First-principles data

## aqueous-phase conversion of [Y(H₂O)₈]³⁺ to [Y(C₆H₄O₂)(H₂O)₇]⁺ by uptake of C₆H₄O₂²⁻ and loss of H₂O, ligand, in any protonation state: catecholate
r²SCAN-D4/SMD//B3LYP-D4 with no outer waters results
remark: the same calculation in ωB97M-V/SMD missed its lab check; the method's mean absolute error on like measurements is 8.8 log units
log K for binding at 25 °C: 24.1

## B19 AuCd in Pmma
DFT (PBEsol) results
remark: not checked against measurements
specific Sharvin conductance, (001) plane: 0.791 ×10¹⁵ S/m²
specific Sharvin conductance, (100) plane: 0.837 ×10¹⁵ S/m²
specific Sharvin conductance, (010) plane: 0.856 ×10¹⁵ S/m²
specific Sharvin conductance, (110) plane: 0.847 ×10¹⁵ S/m²
specific Sharvin conductance, (101) plane: 0.830 ×10¹⁵ S/m²
specific Sharvin conductance, (011) plane: 0.814 ×10¹⁵ S/m²

## bis(bis(trimethylsilyl)amido)tin adsorbed on bare Cu(111), coverage 0.67 per nm², intact
r²SCAN+rVV10 results
remark: this method missed its lab check
adsorption energy (negative if bound): -2.46 eV

## tantalum-doped R3m InGaZnO₄ with a dopant concentration of 3.1×10²¹ cm⁻³ (25% of the gallium sites), crystal with Ga and Zn in separate layers, periodic array of neutral dopants, at the undoped r2SCAN lattice, no spin-orbit coupling
LAK on r²SCAN geometries results
remark: the same calculation in HSE06 missed its lab check; dopant states pin the Fermi level, so the carrier count is an estimate
ε_F − ε_v: 4.281 eV
upward shift of the absorption onset energy: 2.297 eV
electron effective mass from the plasma frequency: 0.706 m_0
unscreened plasma energy ħω_p: 2.79 eV